According to DFT-r2SCAN, GaN (P63mc) (wurtzite structure, in shear on (10-11) along [-12-10], other stresses relaxed) has a shortest Ga-N distance (among the unstrained crystal's neighbours, at the highest stress) of 1.9 Å and a longest Ga-N distance (among the unstrained crystal's neighbours, at the highest stress) of 2.08 Å.